Relaxed structures from a DFT study of an adlayer of tmeda on Al-terminated Ni2Al3(10-11)

They can include metastable forms and reference structures, such as a clean host or a free molecule. Learned potentials proposed many of the starting structures, and made any amorphous part.

A slab (Al60C24H64N8Ni30), relaxed in rev-vdW-DF2 with the first 50 atoms held:
186
Lattice="11.7163 0 0 -5.5533 10.3166 0 0 0 30" pbc="T T F"
Al 5.361 1.13 6
Al 1.908 3.193 6
Al -1.546 5.256 6
Al 6.716 7.32 6
Al 3.262 9.383 6
Al 2.685 0.572 6.107
Al 8.154 1.882 6.054
Al -0.769 2.635 6.107
Al 4.7 3.946 6.054
Al 7.493 4.698 6.107
Al 1.246 6.009 6.054
Al 4.039 6.762 6.107
Al -2.208 8.072 6.054
Al 0.585 8.825 6.107
Al 6.055 10.136 6.054
Ni 9.837 0.777 7.418
Ni 6.383 2.841 7.418
Ni 2.929 4.904 7.418
Ni -0.524 6.967 7.418
Ni -3.978 9.031 7.418
Ni 7.162 0.221 7.528
Ni 3.708 2.284 7.528
Ni 0.254 4.348 7.528
Ni -3.2 6.411 7.528
Ni 5.063 8.474 7.528
Al 2.598 0.427 8.839
Al -0.856 2.49 8.839
Al 7.407 4.553 8.839
Al 3.953 6.617 8.839
Al 0.499 8.68 8.839
Al 5.391 1.179 8.892
Al 8.184 1.932 8.946
Al 1.937 3.243 8.892
Al 4.73 3.995 8.946
Al -1.517 5.306 8.892
Al 1.276 6.059 8.946
Al 6.746 7.369 8.892
Al -2.178 8.122 8.946
Al 3.292 9.433 8.892
Al 6.085 10.185 8.946
Ni 7.074 0.074 10.257
Ni 3.62 2.138 10.257
Ni 0.166 4.201 10.257
Ni -3.287 6.264 10.257
Ni 4.975 8.328 10.257
Ni 0.945 1.582 10.366
Ni 9.207 3.645 10.366
Ni 5.753 5.708 10.366
Ni 2.299 7.771 10.366
Ni -1.155 9.835 10.366
Al 8.101 1.811 11.63
Al 4.669 3.871 11.604
Al 1.214 5.932 11.624
Al 5.994 10.061 11.645
Al 2.587 0.422 11.683
Al -0.837 2.532 11.749
Al 1.983 3.284 11.736
Al -1.47 5.365 11.723
Al 3.985 6.661 11.743
Al 6.77 7.428 11.743
Al -2.273 7.978 11.684
Al 0.501 8.675 11.684
Al 5.402 1.204 11.785
Al 7.446 4.613 11.772
Al 3.298 9.483 11.772
Ni 0.786 1.398 13.248
Ni 6.417 2.901 13.224
Ni 2.962 5.005 13.242
Ni 5.614 5.496 13.229
Ni 2.212 7.546 13.234
Ni -1.266 9.646 13.21
Ni 9.894 0.853 13.265
Ni 9.092 3.429 13.252
Ni -0.521 7.096 13.281
Ni -3.891 9.1 13.277
Al 4.458 3.572 14.301
Al 0.974 5.679 14.328
Al 2.755 0.732 14.361
Al 7.952 1.54 14.374
Al 1.825 3.216 14.39
Al -1.701 5.321 14.362
Al 6.797 7.224 14.402
Al 0.696 8.944 14.369
Al 5.896 9.782 14.391
Al 5.357 1.105 14.515
Al 3.304 9.317 14.46
Al -0.803 2.651 14.634
Al 7.447 4.636 14.581
Al 4.073 6.738 14.623
Al -2.306 7.949 14.671
H 1.917 5.842 16.512
H 9.101 1.363 16.824
H 3.866 4.298 16.841
H 5.495 5.047 16.823
H -0.397 9.319 16.796
H -2.572 10.311 16.79
N -0.828 2.468 16.934
N 3.892 6.415 16.898
N -2.207 8.239 16.928
H 10.552 0.4 17.038
H 0.989 1.384 16.986
H 1.165 3.151 17.01
H -0.77 4.558 17.028
H -0.222 7.546 17.023
H -4.033 9.289 16.988
H 7.974 6.827 17.124
H 2.116 7.505 17.09
H 9.312 3.856 17.18
H 5.688 7.466 17.233
C 4.483 5.111 17.257
H -2.112 6.191 17.339
C 2.449 6.468 17.258
C -0.796 8.436 17.322
H 4.216 8.456 17.329
C -2.989 9.431 17.309
C 10.053 1.321 17.385
C 0.568 2.311 17.4
C -1.351 3.736 17.476
C -2.768 7.033 17.599
C 4.648 7.48 17.596
H 5.903 1.248 17.826
H 3.634 2.007 17.879
H 7.471 4.942 18.301
H 4.553 4.995 18.354
H -0.693 8.618 18.404
H -2.929 9.622 18.393
H 0.599 2.294 18.5
H -1.257 3.786 18.575
H 0.881 5.921 18.593
C 2.001 5.913 18.61
H 2.289 4.851 18.681
H 4.614 7.32 18.686
H 6.196 9.91 18.716
C 5.924 1.227 18.93
C 9.678 1.244 18.868
H 8.966 0.388 18.963
C 3.63 1.967 18.982
H 2.276 8.534 19.03
H 9.105 2.144 19.145
C -2.89 7.126 19.126
H 6.594 0.408 19.237
H 2.616 1.695 19.318
H 6.354 2.186 19.288
N 4.582 0.973 19.433
H 3.854 2.993 19.355
C 7.527 5.107 19.388
H -3.783 7.735 19.41
H -2.01 7.637 19.549
H 6.618 5.676 19.699
N -2.96 5.804 19.744
C 5.869 10.124 19.742
N 10.786 1.112 19.815
N 2.502 6.585 19.809
H 7.492 4.126 19.885
C 2.009 7.949 19.921
H 0.899 7.985 20.035
H 5.188 9.302 20.065
H -4.958 10.105 20.392
H 2.461 8.436 20.798
C 4.481 0.664 20.852
H 2.541 4.799 20.914
H 3.529 0.12 21.019
C 2.14 5.821 20.993
H 1.034 5.745 21.125
H -0.266 10.271 21.102
C 10.364 1.404 21.172
H 9.942 2.419 21.221
C -2.83 5.91 21.188
H -1.876 6.396 21.444
H 9.595 0.688 21.549
H 3.606 2.485 21.615
H 8.879 4.905 21.636
H 7.064 1.109 21.702
H 8.06 6.5 21.653
H -0.486 1.355 21.849
C 4.469 1.839 21.844
N 5.662 2.679 21.827
H 2.56 6.297 21.891
H 4.603 4.469 22.123
C 6.831 1.98 22.329
H 7.701 2.652 22.305
H 6.339 4.548 22.506
C 5.442 3.914 22.565
H 4.284 1.422 22.867
H 6.698 1.627 23.38
H 5.215 3.735 23.642

A slab (Al60C24H64N8Ni30), relaxed in rev-vdW-DF2 with the first 50 atoms held:
186
Lattice="11.7163 0 0 -5.5533 10.3166 0 0 0 30" pbc="T T F"
Al 5.361 1.13 6
Al 1.908 3.193 6
Al -1.546 5.256 6
Al 6.716 7.32 6
Al 3.262 9.383 6
Al 2.685 0.572 6.107
Al 8.154 1.882 6.054
Al -0.769 2.635 6.107
Al 4.7 3.946 6.054
Al 7.493 4.698 6.107
Al 1.246 6.009 6.054
Al 4.039 6.762 6.107
Al -2.208 8.072 6.054
Al 0.585 8.825 6.107
Al 6.055 10.136 6.054
Ni 9.837 0.777 7.418
Ni 6.383 2.841 7.418
Ni 2.929 4.904 7.418
Ni -0.524 6.967 7.418
Ni -3.978 9.031 7.418
Ni 7.162 0.221 7.528
Ni 3.708 2.284 7.528
Ni 0.254 4.348 7.528
Ni -3.2 6.411 7.528
Ni 5.063 8.474 7.528
Al 2.598 0.427 8.839
Al -0.856 2.49 8.839
Al 7.407 4.553 8.839
Al 3.953 6.617 8.839
Al 0.499 8.68 8.839
Al 5.391 1.179 8.892
Al 8.184 1.932 8.946
Al 1.937 3.243 8.892
Al 4.73 3.995 8.946
Al -1.517 5.306 8.892
Al 1.276 6.059 8.946
Al 6.746 7.369 8.892
Al -2.178 8.122 8.946
Al 3.292 9.433 8.892
Al 6.085 10.185 8.946
Ni 7.074 0.074 10.257
Ni 3.62 2.138 10.257
Ni 0.166 4.201 10.257
Ni -3.287 6.264 10.257
Ni 4.975 8.328 10.257
Ni 0.945 1.582 10.366
Ni 9.207 3.645 10.366
Ni 5.753 5.708 10.366
Ni 2.299 7.771 10.366
Ni -1.155 9.835 10.366
Al 4.657 3.874 11.638
Al 1.203 5.928 11.614
Al -2.264 7.994 11.627
Al 6.022 10.06 11.625
Al 2.616 0.434 11.722
Al 8.092 1.779 11.682
Al -0.833 2.507 11.714
Al 7.409 4.578 11.718
Al -1.491 5.352 11.726
Al 3.949 6.63 11.707
Al 3.343 9.473 11.746
Al 5.402 1.239 11.754
Al 1.954 3.272 11.811
Al 6.761 7.392 11.831
Al 0.532 8.739 11.757
Ni 9.111 3.48 13.142
Ni 0.86 1.379 13.217
Ni 5.615 5.551 13.239
Ni -0.486 7.027 13.222
Ni 2.123 7.591 13.219
Ni -1.234 9.604 13.222
Ni 9.835 0.906 13.281
Ni 6.497 2.885 13.303
Ni 3.015 4.966 13.278
Ni -3.966 9.119 13.308
Al 1.056 5.63 14.311
Al -2.422 7.742 14.339
Al 5.748 9.792 14.316
Al 2.833 0.652 14.437
Al 5.605 0.948 14.393
Al -0.676 2.725 14.444
Al 4.555 3.548 14.358
Al 7.524 4.798 14.441
Al -1.576 5.227 14.384
Al 4.043 6.967 14.403
Al 2.974 9.525 14.376
Al 1.944 3.135 14.577
Al 8.192 1.914 14.726
Al 6.661 7.314 14.662
Al 0.467 8.625 14.731
H -1.893 3.713 16.8
H 0.334 6.034 16.773
H 8.973 0.117 16.947
H -1.297 6.699 16.922
N 8.43 2.149 16.994
H 2.273 7.465 17.022
H -1.476 9.278 17.048
H 6.502 9.461 16.952
H 6.643 1.06 17.061
H 10.327 1.241 17.126
H 5.977 5.357 17.099
H 8.26 6.243 17.122
N 0.271 8.115 17.084
H 4.259 2.154 17.194
H 6.445 2.814 17.171
H 4.606 6.483 17.183
N 6.51 7.383 17.167
H 2.284 0.823 17.255
H 8.198 4.206 17.278
C -0.275 6.771 17.318
C 9.293 1.042 17.448
H -3.214 7.986 17.355
H 4.945 8.745 17.378
C 7.059 1.971 17.515
C 8.977 3.452 17.466
H 2.053 9.151 17.532
N 2.365 2.87 17.648
H 4.197 3.884 17.606
C 5.619 6.288 17.574
C 7.869 7.131 17.639
C 1.644 8.138 17.627
C 6.021 8.706 17.607
H 0.727 1.573 17.682
H 0.636 4.008 17.724
C -0.597 9.149 17.708
H -0.059 10.103 17.66
C 1.803 1.566 17.918
C 3.8 2.892 17.873
H 2.133 4.906 17.987
C 1.613 3.967 18.243
H -0.255 6.515 18.395
H 9.243 0.921 18.545
H 7.057 1.911 18.614
H 5.588 6.178 18.672
H 7.91 6.979 18.736
H 1.646 7.826 18.686
H 4.081 2.662 18.923
C 9.514 3.517 18.896
H 1.945 1.238 18.973
H -1.331 2.848 18.98
H -1.8 4.554 19.032
C 6.327 9.125 19.049
H -1.744 7.986 19.127
C -1.119 8.89 19.124
H 6.976 4.287 19.212
H -4.299 9.134 19.196
H 5.998 10.187 19.162
H 3.811 8.257 19.262
H -1.804 9.743 19.366
H 1.185 10.256 19.547
H 3.482 5.45 19.609
C 1.321 3.888 19.747
H 0.761 2.96 19.95
N 8.592 3.169 19.976
H 0.631 4.731 20.013
C 7.54 4.159 20.145
N 5.741 8.299 20.104
C 4.308 8.519 20.206
N -0.115 8.718 20.173
H 7.941 5.156 20.442
H 4.065 9.584 20.439
C 0.628 9.941 20.438
N 2.493 3.883 20.618
C 3.163 5.171 20.623
H 5.517 0.467 20.744
H 6.836 3.825 20.923
H 2.5 5.983 21.009
H 3.885 7.889 21
H 10.061 2.166 21.097
C 9.313 2.964 21.223
H -1.238 7.256 21.182
H 1.356 9.764 21.243
H 4.062 5.127 21.257
H -4.248 8.346 21.302
C -0.735 8.214 21.388
C 6.392 8.563 21.378
H -1.873 3.884 21.567
H 6.276 9.625 21.704
H -1.492 8.92 21.807
H 1.672 2.486 21.952
H 8.61 2.66 22.012
C 2.132 3.485 21.968
H 5.96 7.919 22.158
H 0.033 8.042 22.156
H 1.411 4.192 22.444
H 3.032 3.442 22.599
